Calculated properties

Mn-Fe-Sn compound Mn2FeSn in Ama2, orthorhombic, (1 0 0) facet, 6.4 Å film / GGA-PBE / average distance from each atom to its closest neighbor: 2.562 Å / distance between the top and bottom atomic planes of the slab: 4.982 Å / minimum interatomic distance: 2.447 Å
ordered W0.8Mo0.2, (100)-oriented film, about 13 Å thick ({211} on the underlying cubic axes), with Co for the outermost W / GGA-PBEsol / average distance from each atom to its closest neighbor: 2.519 Å / thickness d from the bottommost to the topmost atom: 10.55 Å / separation between a replacement atom and the closest atom in the rest of the thin film: 2.315 Å
MnP-type PdGe in Pnma, (010) surface, 7.2 Å film / GGA-PBEsol / average distance from each atom to its closest neighbor: 2.455 Å / distance between the top and bottom atomic planes of the slab: 5.274 Å / minimum interatomic distance: 2.434 Å
wurtzite cadmium telluride in P63mc, hexagonal, (10-10) facet, 12.1 Å film / GGA-PBE / average distance from each atom to its closest neighbor: 2.804 Å / distance between the top and bottom atomic planes of the slab: 9.946 Å / minimum interatomic distance: 2.732 Å
brookite titanium dioxide, (0 1 0) facet, 4.6 Å film / GGA-PBE / average distance from each atom to its closest neighbor: 1.831 Å / distance between the top and bottom atomic planes of the slab: 3.980 Å / minimum interatomic distance: 1.816 Å
ordered Hg0.5Zn0.5Se in P3m1, trigonal, (11-20) facet, 6.2 Å film / GGA-PBEsol / average distance from each atom to its closest neighbor: 2.451 Å / distance between the top and bottom atomic planes of the slab: 4.665 Å / minimum interatomic distance: 2.378 Å
Pd-Au compound PdAu2, (001)-oriented film, about 12 Å thick, with Ag for the outermost Au / GGA-PBE / average distance from each atom to its closest neighbor: 2.820 Å / thickness d from the bottommost to the topmost atom: 9.729 Å / separation between a replacement atom and the closest atom in the rest of the thin film: 2.812 Å
BaSrF4 in Pmn21, (100) surface, 8.0 Å film / GGA-PBE / average distance from each atom to its closest neighbor: 2.462 Å / distance between the top and bottom atomic planes of the slab: 6.629 Å / minimum interatomic distance: 2.393 Å
ordered BiSbSe0.5Te2.5 in C2/m, monoclinic, nanosheet, 3 layers / r2SCAN+D3(BJ) / average distance from each atom to its closest neighbor: 3.020 Å / thickness d from the bottommost to the topmost atom: 28.20 Å / mean interlayer spacing ⟨d⟩: 10.36 Å
ordered PbS0.5Se0.5 in R-3m, rhombohedral, (11-20) facet, 6.5 Å film / GGA-PBE / average distance from each atom to its closest neighbor: 2.931 Å / distance between the top and bottom atomic planes of the slab: 4.305 Å / minimum interatomic distance: 2.883 Å
iridium oxide (IrO2) in P42/mnm, tetragonal, (0 0 1) facet, 4.8 Å film / GGA-PBE / average distance from each atom to its closest neighbor: 1.912 Å / distance between the top and bottom atomic planes of the slab: 3.104 Å / minimum interatomic distance: 1.884 Å
Ge4Si3C in R3m, rhombohedral, (11-20) facet, 9.4 Å film / r2SCAN meta-GGA / average distance from each atom to its closest neighbor: 2.212 Å / distance between the top and bottom atomic planes of the slab: 8.600 Å / minimum interatomic distance: 1.844 Å
Tl-In compound TlIn in R-3m, rhombohedral, (10-10) facet, 7.0 Å film / GGA-PBE / average distance from each atom to its closest neighbor: 3.343 Å / distance between the top and bottom atomic planes of the slab: 5.937 Å / minimum interatomic distance: 3.311 Å
In2CO in P-6m2, hexagonal, (11-20) facet, 3.9 Å film / GGA-PBEsol / average distance from each atom to its closest neighbor: 2.139 Å / distance between the top and bottom atomic planes of the slab: 2.706 Å / minimum interatomic distance: 2.126 Å
α-tungsten diphosphide, (1 1 0) facet, 5.8 Å film / GGA-PBEsol / average distance from each atom to its closest neighbor: 2.365 Å / distance between the top and bottom atomic planes of the slab: 4.841 Å / minimum interatomic distance: 2.247 Å
ZrSiC2 in P3m1, trigonal, (11-20) facet, 4.9 Å film / GGA-PBEsol / average distance from each atom to its closest neighbor: 1.946 Å / distance between the top and bottom atomic planes of the slab: 3.639 Å / minimum interatomic distance: 1.789 Å
La3ScGe3 in P-6m2, (11-20) surface, 4.7 Å film / GGA-PBE / average distance from each atom to its closest neighbor: 2.851 Å / distance between the top and bottom atomic planes of the slab: 3.023 Å / minimum interatomic distance: 2.642 Å
Sn6TeSSe10, nanosheet / r2SCAN meta-GGA / average distance from each atom to its closest neighbor: 2.694 Å / thickness d from the bottommost to the topmost atom: 3.503 Å / cell length a: 6.656 Å / cell parameter along the b axis: 11.55 Å / S–neighbour distance averaged over the 3 closest atoms: 2.602 Å / Te–neighbour distance averaged over the 3 closest atoms: 2.908 Å
NiNb2S5 in Cmcm, sheet, 2 layers / PBE+D3(BJ) / average distance from each atom to its closest neighbor: 2.335 Å / thickness d from the bottommost to the topmost atom: 10.03 Å / mean interlayer spacing ⟨d⟩: 5.983 Å
MgZnSSe in R3m, (11-20) surface, 6.0 Å film / GGA-PBEsol / average distance from each atom to its closest neighbor: 2.355 Å / distance between the top and bottom atomic planes of the slab: 4.544 Å / minimum interatomic distance: 2.240 Å
gold indium antimonide Au2InSb in P21/m, monoclinic, (0 1 0) facet, 8.6 Å film / GGA-PBE / average distance from each atom to its closest neighbor: 2.834 Å / distance between the top and bottom atomic planes of the slab: 5.774 Å / minimum interatomic distance: 2.756 Å
ordered ScSbSe0.5Te2.5 in Cm, monoclinic, (0 1 0) facet, 4.0 Å film / GGA-PBEsol / average distance from each atom to its closest neighbor: 2.713 Å / distance between the top and bottom atomic planes of the slab: 3.828 Å / minimum interatomic distance: 2.567 Å
o-hafnia in Pca21, orthorhombic, (1 0 0) facet, 10.4 Å film / GGA-PBEsol / average distance from each atom to its closest neighbor: 2.007 Å / distance between the top and bottom atomic planes of the slab: 10.16 Å / minimum interatomic distance: 1.965 Å
Li2NbBiO6 in R-3, (11-20) surface, 5.3 Å film / GGA-PBE / average distance from each atom to its closest neighbor: 1.954 Å / distance between the top and bottom atomic planes of the slab: 4.761 Å / minimum interatomic distance: 1.770 Å
PtPdGeSi in Pmc21, (010) surface, 18.3 Å film / r2SCAN meta-GGA / average distance from each atom to its closest neighbor: 2.445 Å / distance between the top and bottom atomic planes of the slab: 17.11 Å / minimum interatomic distance: 2.357 Å
niobium tin sulfide NbSnS4 in P2/m, monoclinic, nanosheet, 2 layers / PBE+D3(BJ) / average distance from each atom to its closest neighbor: 2.472 Å / thickness d from the bottommost to the topmost atom: 8.617 Å / mean interlayer spacing ⟨d⟩: 5.652 Å
GeSiO4 in P21, (001) surface, 21.1 Å film / GGA-PBEsol / average distance from each atom to its closest neighbor: 1.653 Å / distance between the top and bottom atomic planes of the slab: 20.77 Å / minimum interatomic distance: 1.619 Å
tin zinc oxide Sn3ZnO4 in I4mm, tetragonal, nanosheet, 1 layer / PBE+D3(BJ) / average distance from each atom to its closest neighbor: 2.100 Å / thickness d from the bottommost to the topmost atom: 2.338 Å / cell length a: 5.469 Å
FeB-type YNi, (0 0 1) facet, 5.4 Å film / GGA-PBEsol / average distance from each atom to its closest neighbor: 2.522 Å / distance between the top and bottom atomic planes of the slab: 4.080 Å / minimum interatomic distance: 2.447 Å
copper (Cu), (111)-oriented film, about 10 Å thick, with Ni for the outermost Cu / GGA-PBEsol / average distance from each atom to its closest neighbor: 2.479 Å / thickness d from the bottommost to the topmost atom: 8.125 Å / separation between a replacement atom and the closest atom in the rest of the thin film: 2.468 Å
Pd-Zn compound Pd3Zn in P63/mmc, hexagonal, (0001) facet, 4.5 Å film / GGA-PBE / average distance from each atom to its closest neighbor: 2.680 Å / distance between the top and bottom atomic planes of the slab: 2.259 Å / minimum interatomic distance: 2.680 Å
CaAl2Ge2 in P-3m1, (10-11) surface, 9.7 Å film / GGA-PBE / average distance from each atom to its closest neighbor: 2.620 Å / distance between the top and bottom atomic planes of the slab: 9.452 Å / minimum interatomic distance: 2.462 Å